monoclinic ZrHfO4 (P21/m); DFT-r2SCAN; calculated band gap 5.11 eV
tetragonal CuNi3 (I4/mmm), +1.5% uniaxial strain along [110]; DFT-PBE; average transverse strain -0.463 %
Cr2HfCN2 (I4/mmm), +2.25% shear strain between [110] and [001]; DFT-PBE (remark: not the ground state); average distance from each atom to its closest neighbor 2.053 Å; shortest bond length from N to its first coordination sphere 1.991 Å; longest N–X distance (X = first-shell neighbor) 2.241 Å
hexagonal Ni3N; PET-OMat-S (machine-learned potential); ΔE_f 0.01 eV/atom
Hf3TiS8 (P-4m2); WC (remark: doubtful: it includes the strain energy of another functional's geometry); ΔE_f -1.35 eV/atom
orthorhombic NiPd3FeMn3 (Imm2), -3% uniaxial strain along [100]; DFT-PBE (remark: not the ground state); average DOS within approximately ±0.2 eV of the Fermi level 0.746 states/eV per atom; spin polarization around the Fermi energy -62.33 %; maximum site-projected spin moment 3.683 μ_B
trigonal PbSnSi (P3m1); DFT-r2SCAN; atomic volume 32.0 Å3/atom
CuAu-ordered GaInSb2, +1% uniaxial strain along [110]; PET-OMat-S (machine-learned potential); lowest q = 0 optical phonon frequency ν_opt (minus sign if imaginary) 40.39 cm-1